Calculated properties

With r²SCAN, we obtain for the (111) facet of cubic Ra2 Sn1 (Fm3̄m) (4.9 Å film) a calculated Eg of 0.2 eV.